Computed values

DFT-LDA predicts that the (101) tetragonal LaSc$_5$Zn$_4$ surface in P4/mmm, no. 123 (6.5 Å film) has an E$_{vac}$ − E$_F$ of 3.6 eV.
DFT (PBEsol) gives the (010) monoclinic TaMo surface in C2/m, no. 12 (6.8 Å film) an E$_{vac}$ − E$_F$ of 4.8 eV.
DFT (PBEsol) gives the (100) tetragonal Sr$_2$NiO$_3$Cl surface in P4/nmm, no. 129 (9.5 Å film) an E$_{vac}$ − E$_F$ of 4.3 eV.
HSE06 hybrid DFT gives the (0001) hexagonal UPt$_3$ surface (5.0 Å film) (remark: doubtful) an E$_{vac}$ − E$_F$ of 4.6 eV.
When Ag (Fm-3m) is measured, the work function is 4.26 eV (pure bulk). DFT (PBEsol) gives the (11$\bar{2}$0) 4H-silver surface in P6$_3$/mmc, no. 194 (8.6 Å film) an E$_{vac}$ − E$_F$ of 4.3 eV.
rev-vdW-DF2 predicts that the (11$\bar{2}$0) rhombohedral Au$_6$AgSn$_8$ surface in R$\bar{3}$, no. 148 (8.1 Å film) has an E$_{vac}$ − E$_F$ of 4.4 eV.
HSE06 hybrid DFT gives the (100) tetragonal Zr$_2$Nb surface in P4/nmm, no. 129 (8.3 Å film) an E$_{vac}$ − E$_F$ of 3.2 eV.
HSEsol gives the (100) surface of ScCo4Sb2 in P42/mnm (7.3 Å film) an E$_{vac}$ − E$_F$ of 4.5 eV.
r2SCAN meta-GGA gives the (11$\bar{2}$0) trigonal Hf$_3$ZrBi$_2$As$_2$ surface in P3m1, no. 156 (3.9 Å film) an E$_{vac}$ − E$_F$ of 4.5 eV.
DFT (PBEsol) predicts that the (100) tetragonal DyMn$_2$Ge$_2$ surface in I4/mmm, no. 139 (3.9 Å film) has an E$_{vac}$ − E$_F$ of 4.2 eV.
r2SCAN meta-GGA predicts that the (11$\bar{2}$0) trigonal MoCrC surface in P3m1, no. 156 (7.3 Å film) has an E$_{vac}$ − E$_F$ of 4.1 eV.
HSE06 hybrid DFT gives the (010) orthorhombic W$_3$Mo$_2$Ni surface in Amm2, no. 38 (6.4 Å film) an E$_{vac}$ − E$_F$ of 4.2 eV.
HSE06 hybrid DFT predicts that the (110) orthorhombic Ag$_4$Cu surface in Pmmm, no. 47 (4.5 Å film) has an E$_{vac}$ − E$_F$ of 4.5 eV.
r2SCAN meta-GGA gives the (001) anticotunnite magnesium silicide surface (8.0 Å film) an E$_{vac}$ − E$_F$ of 3.4 eV.
HISS gives the (10$\bar{1}$0) hexagonal InBiO$_2$ surface in P6$_3$/mmc, no. 194 (11.6 Å film) (remark: doubtful) an E$_{vac}$ − E$_F$ of 3.7 eV.
DFT (PBEsol) predicts that the (001) orthorhombic Fe$_2$Ni surface in Pnma, no. 62 (11.3 Å film) has an E$_{vac}$ − E$_F$ of 4.4 eV.
r²SCAN+SOC gives the (10$\bar{1}$1) D019 Ti$_3$Sn surface in P6$_3$/mmc, no. 194 (6.9 Å film) an E$_{vac}$ − E$_F$ of 3.5 eV.
HSE12 gives the (001) triclinic Sn$_2$HgBi$_2$ surface in P$\bar{1}$, no. 2 (23.0 Å film) an E$_{vac}$ − E$_F$ of 4.2 eV.
rev-vdW-DF2 gives the (11-20) surface of Nb2GaC MAX phase in P63/mmc (7.8 Å film) an E$_{vac}$ − E$_F$ of 3.9 eV.
DFT (PBEsol) predicts that the (110) monoclinic RuFeP$_4$ surface in P2/m, no. 10 (7.3 Å film) has an E$_{vac}$ − E$_F$ of 5.0 eV.
r²SCAN+SOC gives the (001) cubic AuZn surface in P2$_1$3, no. 198 (7.5 Å film) an E$_{vac}$ − E$_F$ of 4.7 eV.
HSE06+D3(BJ) gives a 2D slab of triclinic Nb$_2$AgF$_{12}$ in P$\bar{1}$, no. 2 (2 layers) an E$_{vac}$ − E$_F$ of 9.0 eV.
HSE06 hybrid DFT predicts that the (11-20) surface of Pd2Cu7 in P-31m (6.8 Å film) (remark: doubtful) has an E$_{vac}$ − E$_F$ of 4.5 eV.
DFT (PBEsol) gives the (110) tetragonal Sc$_4$NiCu$_3$ surface in P4/mmm, no. 123 (11.2 Å film) an E$_{vac}$ − E$_F$ of 3.5 eV.
TASK predicts that the (110) tetragonal NbPt$_2$ surface in I4/mmm, no. 139 (7.2 Å film) has an E$_{vac}$ − E$_F$ of 4.4 eV.
r2SCAN meta-GGA predicts that the (100) tetragonal Ca$_2$Pt$_2$Pd$_2$P$_3$ surface in I$\bar{4}$m2, no. 119 (4.1 Å film) has an E$_{vac}$ − E$_F$ of 4.2 eV.
HSE06 hybrid DFT gives the (001) tetragonal TaNb$_2$ surface in I4/mmm, no. 139 (9.8 Å film) an E$_{vac}$ − E$_F$ of 3.6 eV.
DFT-LDA predicts that the (010) monoclinic ordered CaGa$_{1.5}$Al$_{0.5}$ surface in Cm, no. 8 (6.7 Å film) has an E$_{vac}$ − E$_F$ of 3.9 eV.
HLE17 predicts that the (100) monoclinic Hf$_2$RuAu$_6$ surface in C2/m, no. 12 (12.0 Å film) has an E$_{vac}$ − E$_F$ of 4.9 eV.
HSE06 hybrid DFT gives the (001) tetragonal MnPd$_4$ surface in I4/m, no. 87 (7.8 Å film) (remark: not the ground state) an E$_{vac}$ − E$_F$ of 4.7 eV.
MVS gives the (110) tetragonal NbMo$_2$ surface in I4/mmm, no. 139 (13.4 Å film) an E$_{vac}$ − E$_F$ of 4.5 eV.
r2SCAN meta-GGA predicts that neutral V$_{\mathrm{Te}}$ in a sheet of ordered SnS$_{1.5}$Te$_{0.5}$ (36-atom cell) (remark: doubtful) has an E$_{vac}$ − E$_F$ of 5.0 eV.